First-principles data

Within RPA@r²SCAN, As2Ca2GePd4Si in Amm2 is found to have a formation energy referenced to the I4mm phases of CaPd2SiAs and CaPd2GeAs of -2.534 meV per atom.